{"compound": "YPtCuAl2", "space_group": "I4mm", "method": "r²SCAN", "interband ε_2 at 3 eV": 8.2, "interband ε_2 at 5 eV": 7.6}
{"compound": "Ag3ClF3", "space_group": "P-1", "method": "r²SCAN", "conduction-band effective mass at 6° from [110] [mₑ]": 1.7, "m_e* (17° from [001]) [mₑ]": 7.1, "effective mass of conduction electrons along a direction inclined 31° to the reciprocal lattice vector a* [mₑ]": 15}